Relaxed structures from a DFT study of Ru on Si's site at the perfect screw dislocation in Si (Fd-3m)

They can include metastable forms and reference structures, such as a clean host or a free molecule. Learned potentials proposed many of the starting structures, and made any amorphous part.

The defect in the dipole's cell (RuSi575, charge -1, net moment 1 μB), relaxed in r2SCAN:
576
Lattice="20.3435 -18.8596 1.9249 19.8426 18.8596 -1.9245 0 0 15.3992" pbc="T T T"
Si 28.893 9.818 -0.962
Si 13.284 8.967 -0.684
Si 26.658 9.079 -0.743
Si 13.281 6.611 -0.622
Si 15.504 9.773 -0.55
Si 24.412 13.009 -0.578
Si 17.768 5.876 -0.459
Si 24.442 5.931 -0.546
Si 19.987 6.681 -0.45
Si 19.975 9.038 -0.494
Si 22.198 9.841 -0.537
Si 15.501 12.132 -0.517
Si 22.189 12.2 -0.486
Si 17.72 12.934 -0.444
Si 17.799 3.522 -0.318
Si 17.697 15.289 -0.314
Si 19.909 16.104 -0.293
Si 26.604 -0.271 0.033
Si 15.742 0.365 -0.023
Si 22.337 0.42 -0.025
Si 39.054 0.385 0.008
Si 19.846 18.456 -0.047
Si 13.577 -0.451 0.052
Si 5.594 0.441 0.08
Si 28.758 0.544 0.2
Si 24.644 -3.49 0.422
Si 13.509 -2.81 0.362
Si 5.486 2.786 0.359
Si 34.519 3.472 0.381
Si 32.3 2.651 0.5
Si 11.323 -3.7 0.644
Si 26.832 -2.619 0.603
Si 7.718 3.509 0.61
Si 11.31 -6.018 0.717
Si 7.711 5.884 0.708
Si 30.022 6.681 0.835
Si 29.143 -9.031 0.927
Si 29.139 -6.665 0.854
Si 30.028 9.036 0.914
Si 9.058 -6.684 1.039
Si 9.925 9.017 0.979
Si 9.926 6.653 1.055
Si 31.353 -5.892 1.192
Si 27.734 3.706 1.209
Si 27.775 6.017 1.151
Si 12.16 9.764 1.196
Si 25.547 9.848 1.233
Si 31.339 -3.514 1.287
Si 14.412 5.846 1.349
Si 25.546 12.212 1.297
Si 6.764 -2.664 1.377
Si 12.208 2.678 1.353
Si 16.636 6.645 1.44
Si 23.334 6.696 1.399
Si 16.627 9.002 1.391
Si 23.322 9.055 1.37
Si 18.848 9.806 1.431
Si 14.376 12.915 1.395
Si 4.544 -3.487 1.498
Si 33.573 -2.798 1.533
Si 25.597 2.676 1.456
Si 14.429 3.487 1.495
Si 21.111 5.897 1.479
Si 18.838 12.161 1.474
Si 21.056 12.966 1.463
Si 10.289 -0.549 1.605
Si 18.928 2.736 1.639
Si 21.141 3.541 1.612
Si 21.027 15.321 1.603
Si 33.451 -0.454 1.81
Si 23.555 -0.299 1.909
Si 2.193 0.416 1.905
Si 12.409 0.354 1.886
Si 19.004 0.385 1.909
Si 35.681 0.359 1.909
Si 16.795 -0.428 1.959
Si 6.676 -0.339 2.027
Ru 25.732 0.407 2.016
Si 19.154 -16.122 2.177
Si 21.366 -15.306 2.2
Si 21.314 -3.518 2.22
Si 16.841 -2.781 2.191
Si 21.347 -12.951 2.333
Si 19.1 -6.692 2.343
Si 14.628 -3.585 2.292
Si 23.525 -2.667 2.28
Si 35.648 2.704 2.258
Si 4.36 3.575 2.285
Si 16.881 -12.218 2.37
Si 23.565 -12.147 2.41
Si 16.879 -9.858 2.422
Si 23.566 -9.789 2.445
Si 19.1 -9.05 2.383
Si 14.637 -5.939 2.421
Si 21.319 -5.878 2.357
Si 14.657 -13.024 2.457
Si 25.788 -6.626 2.528
Si 10.157 -2.773 2.511
Si 31.13 3.471 2.538
Si 12.419 -9.084 2.618
Si 25.785 -8.981 2.586
Si 12.423 -6.737 2.628
Si 28.026 -3.493 2.611
Si 28.023 -5.86 2.719
Si 28.652 0.56 2.722
Si 8.814 2.868 2.657
Si 31.146 5.839 2.683
Si 8.711 0.562 2.932
Si 28.893 9.826 2.894
Si 7.936 -5.867 3.032
Si 28.878 2.853 3.043
Si 11.06 5.85 3.048
Si 32.503 -6.744 3.113
Si 26.665 6.707 3.139
Si 26.663 9.065 3.136
Si 7.948 -3.498 3.152
Si 30.23 -2.763 3.233
Si 11.063 3.483 3.186
Si 13.285 6.636 3.233
Si 13.277 8.999 3.17
Si 24.456 5.883 3.306
Si 15.504 9.782 3.3
Si 22.195 9.833 3.307
Si 15.495 12.139 3.331
Si 24.409 12.998 3.261
Si 34.706 -3.588 3.447
Si 24.487 3.507 3.394
Si 17.761 5.868 3.387
Si 19.983 6.674 3.392
Si 19.973 9.03 3.353
Si 22.188 12.192 3.36
Si 17.715 12.941 3.406
Si 36.919 -2.784 3.55
Si 3.394 -2.719 3.481
Si 15.57 2.699 3.477
Si 17.788 3.511 3.524
Si 17.689 15.298 3.538
Si 22.264 2.752 3.554
Si 19.902 16.108 3.561
Si 3.24 -0.378 3.819
Si 36.863 -0.43 3.78
Si 15.614 0.356 3.832
Si 22.347 0.399 3.794
Si 32.428 0.353 3.842
Si 39.073 0.384 3.832
Si 19.827 18.458 3.826
Si 13.388 -0.458 3.933
Si 26.744 -0.514 3.879
Si 20.14 -0.4 3.851
Si 5.406 0.436 3.899
Si 22.493 -16.094 4.099
Si 18.024 -15.346 4.135
Si 17.963 -3.566 4.13
Si 20.175 -2.751 4.108
Si 30.272 -0.523 4.104
Si 13.495 -2.803 4.21
Si 5.473 2.795 4.21
Si 34.505 3.483 4.243
Si 18.004 -12.989 4.274
Si 24.687 -12.931 4.338
Si 20.225 -12.18 4.267
Si 20.221 -9.823 4.31
Si 15.76 -6.725 4.332
Si 22.441 -6.659 4.307
Si 17.978 -5.921 4.26
Si 24.653 -3.49 4.261
Si 13.533 -12.245 4.428
Si 15.758 -9.083 4.363
Si 22.443 -9.018 4.355
Si 24.662 -5.852 4.412
Si 32.279 2.681 4.375
Si 26.911 -12.15 4.511
Si 13.539 -9.89 4.496
Si 26.911 -9.795 4.527
Si 11.262 -3.526 4.458
Si 26.91 -2.773 4.481
Si 7.658 3.685 4.497
Si 11.268 -5.901 4.553
Si 7.67 6.004 4.574
Si 29.144 -6.686 4.71
Si 30.014 6.644 4.676
Si 29.141 -9.044 4.775
Si 9.93 9.024 4.833
Si 30.018 9.009 4.757
Si 9.052 -6.67 4.898
Si 9.924 6.666 4.901
Si 31.396 -6.016 5.025
Si 27.8 5.868 5.018
Si 31.406 -3.695 5.092
Si 27.804 3.489 5.105
Si 12.159 9.778 5.073
Si 25.532 9.868 5.079
Si 25.531 12.222 5.149
Si 6.773 -2.697 5.197
Si 12.217 2.649 5.23
Si 14.411 5.833 5.196
Si 23.328 6.686 5.232
Si 16.627 9 5.238
Si 23.318 9.049 5.212
Si 4.551 -3.504 5.335
Si 14.437 3.47 5.347
Si 21.105 5.899 5.324
Si 16.634 6.641 5.289
Si 18.85 9.805 5.277
Si 18.841 12.163 5.319
Si 14.38 12.916 5.254
Si 21.062 12.971 5.308
Si 33.59 -2.81 5.377
Si 25.576 2.758 5.356
Si 21.132 3.543 5.449
Si 21.037 15.328 5.447
Si 8.692 0.531 5.454
Si 18.918 2.735 5.481
Si 6.572 -0.373 5.732
Si 33.624 -0.449 5.669
Si 18.989 0.382 5.721
Si 25.664 0.422 5.72
Si 16.794 -0.433 5.756
Si 23.444 -0.379 5.773
Si 2.192 0.414 5.803
Si 35.799 0.36 5.755
Si 12.305 0.324 5.878
Si 19.16 -16.126 6.021
Si 21.373 -15.316 6.046
Si 16.832 -2.783 6.028
Si 14.62 -3.593 6.136
Si 21.295 -3.531 6.07
Si 23.512 -2.72 6.127
Si 35.665 2.701 6.097
Si 4.356 3.572 6.141
Si 21.351 -12.96 6.18
Si 16.878 -12.214 6.222
Si 19.098 -9.051 6.235
Si 19.095 -6.695 6.196
Si 21.314 -5.887 6.208
Si 14.655 -13.018 6.317
Si 23.57 -12.157 6.261
Si 16.877 -9.856 6.275
Si 23.564 -9.802 6.295
Si 14.634 -5.949 6.26
Si 12.406 -9.092 6.44
Si 25.791 -9.023 6.432
Si 12.41 -6.734 6.429
Si 25.785 -6.664 6.375
Si 8.823 2.754 6.364
Si 31.113 3.478 6.423
Si 28.036 -3.572 6.486
Si 10.166 -2.883 6.504
Si 31.13 5.848 6.544
Si 28.02 -5.919 6.593
Si 30.325 -0.58 6.646
Si 28.89 9.811 6.737
Si 10.27 -0.578 6.781
Si 7.918 -5.864 6.89
Si 30.267 -2.889 6.946
Si 11.043 5.846 6.893
Si 26.653 6.717 6.943
Si 32.501 -6.726 7.01
Si 7.917 -3.498 7.031
Si 11.032 3.478 7.008
Si 13.284 8.966 7.015
Si 26.656 9.067 6.957
Si 28.904 2.75 7.061
Si 13.281 6.61 7.078
Si 15.504 9.773 7.149
Si 24.412 13.008 7.12
Si 17.768 5.875 7.237
Si 24.439 5.914 7.156
Si 19.988 6.68 7.242
Si 19.975 9.037 7.203
Si 22.199 9.838 7.153
Si 15.501 12.132 7.182
Si 22.189 12.198 7.209
Si 34.704 -3.589 7.302
Si 3.413 -2.72 7.322
Si 15.586 2.706 7.334
Si 24.456 3.557 7.276
Si 17.72 12.934 7.254
Si 36.914 -2.782 7.41
Si 22.24 2.762 7.397
Si 17.797 3.52 7.376
Si 17.697 15.29 7.385
Si 19.909 16.105 7.406
Si 32.369 0.318 7.551
Si 22.28 0.41 7.643
Si 19.844 18.458 7.648
Si 13.576 -0.452 7.748
Si 3.369 -0.376 7.677
Si 20.077 -0.403 7.692
Si 26.653 -0.38 7.749
Si 36.858 -0.432 7.669
Si 15.742 0.364 7.669
Si 39.051 0.386 7.701
Si 5.595 0.44 7.78
Si 22.487 -16.092 7.96
Si 18.034 -15.341 7.979
Si 17.947 -3.564 7.977
Si 20.158 -2.754 7.956
Si 28.77 0.532 7.993
Si 18.01 -12.986 8.12
Si 20.228 -12.18 8.113
Si 17.967 -5.921 8.109
Si 24.644 -3.508 8.113
Si 13.508 -2.811 8.06
Si 5.486 2.785 8.059
Si 34.518 3.468 8.081
Si 24.689 -12.932 8.198
Si 20.222 -9.825 8.158
Si 15.751 -9.083 8.214
Si 22.443 -9.021 8.204
Si 15.748 -6.725 8.184
Si 22.437 -6.664 8.157
Si 32.297 2.645 8.199
Si 13.52 -12.233 8.282
Si 13.523 -9.868 8.345
Si 24.66 -5.866 8.257
Si 11.322 -3.702 8.342
Si 26.867 -2.706 8.275
Si 7.719 3.507 8.311
Si 26.905 -12.133 8.411
Si 26.908 -9.784 8.408
Si 11.308 -6.022 8.415
Si 7.712 5.882 8.41
Si 30.012 6.668 8.537
Si 29.149 -9.054 8.64
Si 29.151 -6.697 8.575
Si 30.021 9.027 8.614
Si 9.056 -6.689 8.739
Si 9.928 9.01 8.691
Si 9.928 6.647 8.762
Si 31.362 -5.906 8.894
Si 27.747 3.681 8.931
Si 27.761 6.001 8.858
Si 12.163 9.76 8.899
Si 25.547 9.848 8.929
Si 31.358 -3.531 8.987
Si 14.413 5.845 9.049
Si 25.545 12.213 8.994
Si 6.763 -2.665 9.076
Si 12.208 2.678 9.053
Si 16.636 6.645 9.138
Si 23.325 6.706 9.09
Si 16.627 9.002 9.09
Si 23.319 9.063 9.063
Si 18.848 9.806 9.129
Si 14.379 12.913 9.097
Si 4.544 -3.488 9.197
Si 33.585 -2.803 9.233
Si 25.562 2.791 9.217
Si 14.43 3.487 9.194
Si 21.105 5.903 9.177
Si 18.837 12.162 9.173
Si 21.056 12.967 9.159
Si 10.29 -0.549 9.304
Si 18.918 2.736 9.337
Si 21.13 3.546 9.31
Si 21.026 15.322 9.301
Si 33.467 -0.456 9.496
Si 23.33 -0.381 9.627
Si 2.192 0.417 9.603
Si 12.411 0.354 9.584
Si 18.984 0.386 9.608
Si 25.494 0.434 9.57
Si 35.693 0.359 9.601
Si 16.78 -0.43 9.658
Si 6.676 -0.34 9.727
Si 19.154 -16.122 9.874
Si 21.366 -15.306 9.899
Si 21.28 -3.538 9.918
Si 16.835 -2.783 9.889
Si 21.346 -12.951 10.032
Si 19.09 -6.7 10.042
Si 14.623 -3.588 9.991
Si 23.491 -2.723 9.971
Si 35.653 2.704 9.955
Si 4.36 3.576 9.985
Si 16.878 -12.221 10.069
Si 23.565 -12.148 10.111
Si 16.875 -9.862 10.122
Si 23.565 -9.79 10.146
Si 19.096 -9.056 10.083
Si 14.633 -5.944 10.12
Si 21.308 -5.892 10.056
Si 14.654 -13.028 10.157
Si 25.79 -6.628 10.229
Si 10.157 -2.773 10.21
Si 31.151 3.482 10.244
Si 12.413 -9.091 10.318
Si 25.785 -8.983 10.287
Si 12.418 -6.742 10.328
Si 28.036 -3.495 10.317
Si 28.027 -5.864 10.424
Si 8.815 2.867 10.358
Si 31.151 5.847 10.386
Si 28.799 0.563 10.511
Si 8.712 0.56 10.632
Si 28.894 9.83 10.594
Si 7.936 -5.868 10.731
Si 32.507 -6.749 10.818
Si 28.904 2.871 10.773
Si 11.062 5.846 10.752
Si 26.661 6.72 10.843
Si 26.662 9.076 10.835
Si 7.948 -3.498 10.851
Si 30.25 -2.775 10.929
Si 11.065 3.48 10.888
Si 13.287 6.635 10.935
Si 13.279 8.998 10.873
Si 24.436 5.937 11.014
Si 15.506 9.781 11.001
Si 22.193 9.84 11.004
Si 15.496 12.138 11.034
Si 24.409 13 10.959
Si 24.453 3.585 11.137
Si 17.76 5.869 11.087
Si 19.98 6.677 11.094
Si 19.971 9.033 11.052
Si 22.186 12.196 11.057
Si 17.716 12.941 11.107
Si 34.709 -3.59 11.152
Si 3.393 -2.718 11.179
Si 15.569 2.699 11.177
Si 17.786 3.512 11.227
Si 17.69 15.298 11.241
Si 36.922 -2.785 11.251
Si 22.245 2.769 11.258
Si 19.903 16.107 11.262
Si 26.768 -0.333 11.432
Si 3.238 -0.377 11.518
Si 36.87 -0.431 11.477
Si 15.613 0.357 11.536
Si 22.285 0.418 11.536
Si 32.501 0.359 11.545
Si 39.077 0.385 11.53
Si 19.826 18.458 11.527
Si 13.387 -0.458 11.634
Si 20.099 -0.399 11.562
Si 5.405 0.437 11.598
Si 22.493 -16.093 11.798
Si 18.028 -15.345 11.833
Si 17.956 -3.567 11.831
Si 20.167 -2.751 11.814
Si 30.385 -0.55 11.823
Si 13.495 -2.802 11.911
Si 5.472 2.795 11.91
Si 34.519 3.489 11.942
Si 18.006 -12.988 11.973
Si 24.687 -12.93 12.038
Si 20.226 -12.178 11.967
Si 20.222 -9.82 12.01
Si 15.758 -6.725 12.033
Si 22.441 -6.654 12.007
Si 17.976 -5.922 11.961
Si 24.638 -3.479 11.962
Si 13.538 -12.242 12.128
Si 15.758 -9.082 12.063
Si 22.444 -9.014 12.056
Si 24.663 -5.843 12.109
Si 26.856 -2.654 12.093
Si 32.298 2.684 12.077
Si 26.911 -12.149 12.212
Si 13.54 -9.888 12.197
Si 26.911 -9.793 12.229
Si 11.263 -3.525 12.158
Si 7.658 3.685 12.197
Si 11.268 -5.9 12.253
Si 7.671 6.004 12.274
Si 29.14 -6.672 12.42
Si 30.019 6.655 12.378
Si 29.138 -9.035 12.481
Si 9.929 9.027 12.532
Si 30.022 9.018 12.457
Si 9.053 -6.667 12.597
Si 9.924 6.668 12.601
Si 31.397 -6.018 12.727
Si 27.802 5.892 12.72
Si 31.402 -3.699 12.804
Si 27.807 3.521 12.812
Si 12.158 9.78 12.775
Si 25.531 9.876 12.779
Si 25.531 12.228 12.848
Si 6.773 -2.696 12.896
Si 12.219 2.648 12.932
Si 14.412 5.832 12.897
Si 23.317 6.716 12.946
Si 16.628 9 12.94
Si 23.313 9.07 12.915
Si 4.551 -3.503 13.034
Si 14.438 3.47 13.049
Si 21.101 5.907 13.028
Si 16.636 6.641 12.991
Si 18.851 9.805 12.979
Si 18.842 12.163 13.02
Si 14.379 12.916 12.956
Si 21.064 12.97 13.009
Si 33.589 -2.81 13.08
Si 25.572 2.804 13.061
Si 21.038 15.327 13.148
Si 8.692 0.531 13.154
Si 18.916 2.738 13.186
Si 21.127 3.552 13.164
Si 33.66 -0.45 13.383
Si 6.571 -0.372 13.431
Si 18.986 0.386 13.445
Si 25.671 0.466 13.355
Si 16.793 -0.43 13.465
Si 23.455 -0.357 13.465
Si 2.192 0.415 13.504
Si 35.825 0.362 13.461
Si 12.306 0.323 13.58
Si 19.163 -16.124 13.72
Si 21.375 -15.313 13.745
Si 16.834 -2.781 13.733
Si 14.623 -3.591 13.837
Si 21.298 -3.521 13.774
Si 23.511 -2.701 13.832
Si 35.672 2.703 13.799
Si 4.356 3.574 13.84
Si 21.353 -12.956 13.88
Si 16.883 -12.21 13.922
Si 19.102 -9.046 13.935
Si 19.098 -6.689 13.896
Si 21.317 -5.879 13.909
Si 14.662 -13.013 14.018
Si 23.573 -12.151 13.96
Si 16.88 -9.852 13.974
Si 23.567 -9.794 13.995
Si 14.636 -5.945 13.962
Si 12.409 -9.087 14.14
Si 25.794 -9.009 14.13
Si 12.412 -6.729 14.13
Si 25.787 -6.645 14.073
Si 8.823 2.754 14.063
Si 31.127 3.488 14.117
Si 27.982 -3.458 14.162
Si 10.167 -2.882 14.204
Si 31.14 5.857 14.243
Si 28.003 -5.839 14.272
Si 30.367 -0.571 14.33
Si 10.27 -0.577 14.482
Si 7.919 -5.861 14.59
Si 30.246 -2.871 14.64
Si 11.044 5.846 14.591
Si 26.654 6.734 14.646
Si 32.499 -6.723 14.715
Si 7.918 -3.496 14.73
Si 11.032 3.477 14.708
Si 28.919 2.781 14.754
Si 34.701 -3.588 15.006
Si 3.413 -2.72 15.022
Si 15.587 2.707 15.036
Si 24.467 3.583 14.995
Si 36.913 -2.782 15.112
Si 22.257 2.766 15.097
Si 32.392 0.326 15.253
Si 3.369 -0.377 15.377
Si 20.118 -0.392 15.399
Si 36.862 -0.432 15.381
Si 22.487 -16.091 15.66
Si 18.039 -15.338 15.679
Si 17.959 -3.557 15.679
Si 20.172 -2.742 15.665
Si 18.013 -12.983 15.821
Si 20.231 -12.176 15.813
Si 17.974 -5.914 15.811
Si 24.69 -12.929 15.897
Si 20.226 -9.82 15.858
Si 15.756 -9.077 15.914
Si 22.446 -9.013 15.904
Si 15.754 -6.719 15.884
Si 22.443 -6.655 15.857
Si 13.527 -12.225 15.981
Si 13.528 -9.861 16.044
Si 24.664 -5.848 15.956
Si 26.905 -12.128 16.109
Si 26.908 -9.777 16.105
